| crystal | symmetry | theory | density of states within about 0.4 eV of the Fermi level [states/eV per atom] |
|---|---|---|---|
| tetragonal La$_2$Pd$_4$As$_3$P | P-4m2 | AM05 | 0.379 |